compound; space group; case; functional; remark; result
Pb2TiSnO6; Fm-3m, cubic; +1% uniaxial strain along [110]; PBEsol; -; "ΔE vs. the undeformed cell 0.373 meV/atom; uniaxial stress (+ tensile, − compressive) 1.265 GPa"
hcp La; P63/mmc; -; PBEsol; without LO-TO splitting; highest phonon wavenumber at q = 0 (without LO–TO splitting) 82 cm⁻¹
NdNiGe; Pnma, orthorhombic; -; PBE; -; ΔHf -0.70 eV/atom
Cd4MnSe5; R3m, rhombohedral; at 2 GPa; PBEsol; -; cell volume per atom 26.5 Å³/atom
ordered RuGe0.2Si0.8; R-3m, rhombohedral; +3.6% shear strain between [1-100] and [11-20]; r²SCAN; -; "density of states N(E) averaged over approximately EF ± 0.2 eV 0.137 states/eV per atom; ΔE vs. the undeformed cell 5.613 meV/atom; shearing stress 4.006 GPa"
Al3As2Sb; I-4m2, tetragonal; on the lattice of Ga3As2Sb; LDA; -; lowest Γ-point phonon frequency excluding acoustic modes (imaginary reported as negative) 70.69 cm⁻¹
Mg14ZnIn; Amm2; -; PBE; -; cell volume per atom 22.3 Å³/atom
ordered Ga0.5Al0.5BN2; Cm, monoclinic; -1% biaxial strain in the (100) plane; r²SCAN+D3(BJ); -; electron effective mass 0.86 m_0
HfZrN2; P4/mmm; +2% uniaxial strain along [100]; LAK; -; "density of states N(E) averaged over approximately EF ± 0.2 eV 0.312 states/eV per atom; average Fermi velocity 10.04 10⁵ m/s; ΔE vs. the undeformed cell 4.935 meV/atom; uniaxial stress (+ tensile, − compressive) 6.566 GPa"
Ba3HfTi2O9; Pmm2, orthorhombic; +1.6% biaxial strain in the (001) plane; PBE; -; calculated bandgap energy 2.09 eV
GaAl3In2N6; P3m1; -; HSE06@PBE; -; calculated bandgap energy 1.88 eV
ordered Hf0.5Zr0.25Ti0.25O2; P-42m, tetragonal; -1% uniaxial strain along [110]; PBEsol; -; avg. transverse strain εT 0.453 %